DFT results

YScO3 (Pnma) was studied in DFT-r2SCAN, where its bulk modulus equals 178 GPa.

Within DFT-r2SCAN, CaY4AgAlBi (Fmmm) is found to have a bulk modulus of 55 GPa.